DFT results

Crystal	Symmetry	Case	Functional	Formation energy [eV]
Mn2FeAl3	P4/mmm	neutral V_Fe defect, at the Fe-rich extreme	DFT-r2SCAN	0.91
Bi2S6O21	P-1	neutral V_O defect, at the O-rich extreme	DFT-r2SCAN	1.89
Zr6ON	R32	neutral N vacancy, N-rich	DFT-r2SCAN	4.13
KSnAs	P63mc	neutral Sn vacancy, Sn-rich	r2SCAN+rVV10	2.47